Computed values

Formula, Space group, System, Functional, Remark, Result
Mo1 N1, "Pnma, no. 62", "diffusion of interstitial Ge, a > c > b", DFT (r2SCAN), "not checked against measurements; the perfect host can distort, which makes this less sure", "Em along [010] 2.91 eV; Em in the (100) plane 2.95 eV; upper bound on the migration barrier for three-dimensional diffusion 3.37 eV; solution energy at the highest saddle point, relative to bulk Ge 10.35 eV; energy cost of the true interstitial over the most stable form, where it replaces a host atom on its site 1.82 eV; migration barrier for purely interstitial diffusion, without occupying a host lattice site 3.35 eV"
wurtzite BeO, P63mc, "Ru migration by the interstitial mechanism, path: the lowest for long-range travel within one plane, charge +1", DFT (PBEsol), not checked against measurements, Em 1.15 eV
Si2 Ta1, "P6_222, no. 180", "Nb diffusion by exchange with a vacancy, substitutional on the Ta site, paired with V_Ta", DFT (r2SCAN), not checked against measurements; an upper bound; activation energies built on it missed their lab check, "Em along [001] 5.68 eV; upper bound on the migration barrier for three-dimensional diffusion 5.70 eV; peak energy of the highest impurity–vacancy exchange step, measured from the most strongly bound impurity–vacancy pair 5.43 eV"
Al1 C1 Ta2, "P6_3/mmc, no. 194", "Au diffusion by exchange with a vacancy, substitutional on the Al site, paired with V_Al", DFT (r2SCAN), not checked against measurements; activation energies built on it missed their lab check, "Em in the (001) plane 0.63 eV; peak energy of the highest impurity–vacancy exchange step, measured from the most strongly bound impurity–vacancy pair 0.42 eV"
PtAl2, Fm-3m, "Y migration by the vacancy mechanism, on Al's site, paired with a vacancy of Al", optB86b-vdW on r2SCAN geometries, not checked against measurements; activation energies built on it missed their lab check, "3D migration barrier 1.02 eV; peak energy of the highest impurity–vacancy exchange step, measured from the most strongly bound impurity–vacancy pair 0.05 eV"
MoC, P-6m2, "Bi migration by the vacancy mechanism, on C's site, paired with a vacancy of C", optB86b-vdW on r2SCAN geometries, not checked against measurements; activation energies built on it missed their lab check, "Em in the (001) plane 3.57 eV; upper bound on the migration barrier for three-dimensional diffusion 4.67 eV; peak energy of the highest impurity–vacancy exchange step, measured from the most strongly bound impurity–vacancy pair 3.57 eV"
diffusion of the As interstitial or interstitialcy along the Σ5 (210)[001] symmetric tilt grain boundary in diamond-cubic Si, -, q = 0, DFT (PBEsol), "not checked against measurements; a filled level lies in the conduction band, so the defect's own charge may not be the cell's", "activation energy for migration along [001] 0.48 eV; migration barrier along the easiest direction, referenced to bulk 0.24 eV; migration barrier in the easiest direction minus the bulk's, plus the segregation energy -1.22 eV"
Pd2 Si1, "P-62m, no. 189", "Sc diffusion by exchange with a vacancy, substitutional on the Pd site, paired with V_Pd", PBEsol on r2SCAN geometries, not checked against measurements; activation energies built on it missed their lab check, "Em in the (001) plane 1.39 eV; upper bound on the migration barrier for three-dimensional diffusion 2.10 eV; peak energy of the highest impurity–vacancy exchange step, measured from the most strongly bound impurity–vacancy pair 1.19 eV"
interstitial diffusion of O along the (101) twin boundary of the C54 phase of TiSi2, -, "axes labelled shortest to longest as a, b, c", DFT (r2SCAN), not checked against measurements, "activation energy for migration along [010] 1.11 eV; activation energy for migration along [-101] 1.03 eV; migration barrier along the easiest direction, referenced to bulk 0.57 eV; migration barrier in the easiest direction minus the bulk's, plus the segregation energy 0.11 eV"
C1 Ti1, "Fm-3m, no. 225", "Hf diffusion by exchange with a vacancy, substitutional on the Ti site, paired with V_Ti", RPBE on r2SCAN geometries, not checked against measurements; a lower path may be missing; activation energies built on it missed their lab check, "3D migration barrier 5.80 eV; peak energy of the highest impurity–vacancy exchange step, measured from the most strongly bound impurity–vacancy pair 5.62 eV"
Al1 Ni1, "Pm-3m, no. 221", "Be diffusion by exchange with a vacancy, substitutional on the Al site, paired with V_Al", PBEsol on r2SCAN geometries, not checked against measurements; an upper bound; activation energies built on it missed their lab check, "3D migration barrier 2.03 eV; peak energy of the highest impurity–vacancy exchange step, measured from the most strongly bound impurity–vacancy pair 1.90 eV"
Al1 C1 V2, "P6_3/mmc, no. 194", "Zr diffusion by exchange with a vacancy, substitutional on the Al site, paired with V_Al", optB86b-vdW on r2SCAN geometries, not checked against measurements; an upper bound; activation energies built on it missed their lab check, "Em in the (001) plane 0.82 eV; peak energy of the highest impurity–vacancy exchange step, measured from the most strongly bound impurity–vacancy pair 0.69 eV"
rock-salt TaC, -, "vacancy-assisted diffusion of substitutional B on C sites, path: the lowest for long-range travel", RPBE, not checked against measurements, Em 4.01 eV
Al1 Sc1, "Pm-3m, no. 221", "La diffusion by exchange with a vacancy, substitutional on the Sc site, paired with V_Sc", RPBE on r2SCAN geometries, "not checked against measurements; the whole cell distorts, so it may depend on the cell's size; an upper bound; activation energies built on it missed their lab check", "3D migration barrier 1.61 eV; peak energy of the highest impurity–vacancy exchange step, measured from the most strongly bound impurity–vacancy pair 1.14 eV"
C1 W1, "P-6m2, no. 187", diffusion of interstitial Ti, optB86b-vdW on r2SCAN geometries, not checked against measurements, "Em in the (001) plane 1.71 eV; upper bound on the migration barrier for three-dimensional diffusion 2.69 eV; solution energy at the highest saddle point, relative to bulk Ti 10.93 eV"
N1 Nb2, "P-31m, no. 162", "La diffusion by exchange with a vacancy, substitutional on the Nb site, paired with V_Nb", optB86b-vdW on r2SCAN geometries, not checked against measurements; activation energies built on it missed their lab check, "Em in the (001) plane 3.89 eV; upper bound on the migration barrier for three-dimensional diffusion 4.13 eV; peak energy of the highest impurity–vacancy exchange step, measured from the most strongly bound impurity–vacancy pair 3.89 eV"
diffusion of the interstitial H along the coincidence interface of Si-terminated NiSi2(111) with Ta-terminated WC-type TaN(0001), -, "7:12 coincidence cell, rotation angle 10.9°, TaN strained by -1% and -1%", RPBE, the same calculation in r2SCAN missed its lab check; an idealized interface, "activation energy for migration along [-101] 1.09 eV; activation energy for migration along [1-21] 1.09 eV; migration barrier along the easiest direction, referenced to bulk 0.91 eV; migration barrier in the easiest direction minus the bulk's, plus the segregation energy -0.83 eV"
Mo1 P1, "P-6m2, no. 187", "Ga diffusion by exchange with a vacancy, substitutional on the Mo site, paired with V_Mo", PBEsol on r2SCAN geometries, not checked against measurements; a structure wasn't relaxed in its final electronic state; activation energies built on it missed their lab check, "Em in the (001) plane 3.72 eV; upper bound on the migration barrier for three-dimensional diffusion 5.02 eV; peak energy of the highest impurity–vacancy exchange step, measured from the most strongly bound impurity–vacancy pair 3.72 eV"
zinc-blende CdTe, "F-43m, no. 216", "diffusion of interstitial O, path: the lowest for long-range travel, charge 0", DFT (PBEsol), not checked against measurements, Em 0.69 eV
Al1 Ir1, "Pm-3m, no. 221", "Re diffusion by exchange with a vacancy, substitutional on the Ir site, paired with V_Ir", DFT (r2SCAN), not checked against measurements; the ideal crystal is unstable in this method; an upper bound; activation energies built on it missed their lab check, "3D migration barrier 5.78 eV; peak energy of the highest impurity–vacancy exchange step, measured from the most strongly bound impurity–vacancy pair 5.61 eV"
C interstitial transport along the (101) twin in MnP-structured NiSi, -, -, DFT (r2SCAN), not checked against measurements; some host atoms leave their sites in the lowest form, "activation energy for migration along [010] 1.19 eV; activation energy for migration along [-101] 1.35 eV; migration barrier along the easiest direction, referenced to bulk 0.17 eV; migration barrier in the easiest direction minus the bulk's, plus the segregation energy -1.29 eV"
N1 Ti1, "Fm-3m, no. 225", "Be diffusion by exchange with a vacancy, substitutional on the N site, paired with V_N", PBEsol on r2SCAN geometries, not checked against measurements; activation energies built on it missed their lab check, "3D migration barrier 2.20 eV; peak energy of the highest impurity–vacancy exchange step, measured from the most strongly bound impurity–vacancy pair 1.95 eV"
diffusion of the pair of substitutional Mn and a vacancy on Al sites along the (211) twin boundary in θ-CuAl2, -, -, DFT (r2SCAN), not checked against measurements; may depend on the cell's width; a lower path may exist, "activation energy for migration along [01-1] 0.84 eV; Em in the plane, perpendicular to [01-1] 0.84 eV; migration barrier along the easiest direction, referenced to bulk 0.01 eV; migration barrier in the easiest direction minus the bulk's, plus the segregation energy -0.51 eV"
diffusion of the pair of substitutional Ru and a vacancy on Al sites in bulk L12 Al3Sc, -, -, DFT (r2SCAN), not checked against measurements, migration energy barrier 2.03 eV
cubic BAs, -, "diffusion of interstitial Hf, path: the lowest for long-range travel, charge +2", DFT (r2SCAN), not checked against measurements, "Em 2.41 eV; migration volume (positive if pressure raises the barrier) 3.4 Å^3; dE_m/dε for in-plane biaxial strain, (001) plane (ε > 0 in tension, min. over orientations) -70 meV/%; maximum ∂Em/∂ε_biax over orientations, (001) plane, tensile strain positive 2 meV/%; smallest signed change in migration barrier per unit tensile strain over all orientations, uniaxial stress along [110] -212 meV/%; max. dE_m/dε over orientations (uniaxial stress ∥ [110], tensile ε > 0) 143 meV/%"
N1 Ti2, "P4_2/mnm, no. 136", diffusion of interstitial vanadium, DFT (r2SCAN), not checked against measurements, "Em along [001] 0.40 eV; 3D migration barrier 1.45 eV; solution energy at the highest saddle point, relative to bulk V 5.13 eV"
Al1 N1 Ti2, "P6_3/mmc, no. 194", "Li diffusion by exchange with a vacancy, substitutional on the Al site, paired with V_Al", DFT (r2SCAN), not checked against measurements; activation energies built on it missed their lab check, "Em in the (001) plane 0.81 eV; peak energy of the highest impurity–vacancy exchange step, measured from the most strongly bound impurity–vacancy pair 0.69 eV"
TiAl3, I4/mmm, "Be migration by the vacancy mechanism, on Al's site, paired with a vacancy of Al", RPBE on r2SCAN geometries, not checked against measurements; activation energies built on it missed their lab check, "Em in the (001) plane 1.09 eV; upper bound on the migration barrier for three-dimensional diffusion 1.28 eV; peak energy of the highest impurity–vacancy exchange step, measured from the most strongly bound impurity–vacancy pair 1.09 eV"
N1 Nb1, "P-6m2, no. 187", diffusion of interstitial Ga, optB86b-vdW on r2SCAN geometries, not checked against measurements, "Em in the (001) plane 2.16 eV; upper bound on the migration barrier for three-dimensional diffusion 3.13 eV; solution energy at the highest saddle point, relative to bulk Ga 11.71 eV"
diffusion of the Cu vacancy along the coincidence interface of Al-terminated θ-CuAl2(001) with Ta-terminated WC-type TaN(0001), -, "3:15 coincidence cell, rotation angle 15°, TaN strained by 0.1% and -3.7%", DFT (PBEsol), the same calculation in r2SCAN missed its lab check; an idealized interface, "activation energy for migration along [010] 1.05 eV; activation energy for migration along [-100] 1.05 eV; migration barrier along the easiest direction, referenced to bulk 0.27 eV; migration barrier in the easiest direction minus the bulk's, plus the segregation energy -0.34 eV"
N1 V1, "P-6m2, no. 187", "Si diffusion by exchange with a vacancy, on the V sublattice, in a pair with one V vacancy", HSE06 on r2SCAN geometries, not checked against measurements; a structure wasn't relaxed in its final electronic state; a hybrid on so coarse a k-mesh is unreliable in a metal; activation energies built on it missed their lab check, Em in the (001) plane 2.49 eV
C1 N1 Ti2, "I4_1/amd, no. 141", "diffusion of interstitial Pt, alloy with an ordered atomic arrangement", DFT (r2SCAN), not checked against measurements, "Em along [100] 1.38 eV; 3D migration barrier 1.75 eV; solution energy at the highest saddle point, relative to bulk Pt 10.58 eV; energy cost of the true interstitial over the most stable form, where it replaces a host atom on its site 0.92 eV; migration barrier for purely interstitial diffusion, without occupying a host lattice site 0.46 eV"